Formula; System; Theory; Shortest bond from adsorbate C to surface Re [angstrom]; Shortest bond from adsorbate N to surface Re [angstrom]; Largest Δd(C-C) on adsorption [angstrom]; Largest C-N bond length change upon adsorption [angstrom]; Largest C-H bond length change upon adsorption [angstrom]
aniline/Re(0001) (clean surface); adsorbed without dissociation, 0.95/nm²; r²SCAN+rVV10; 2.19; 2.30; 0.061; 0.030; 0.013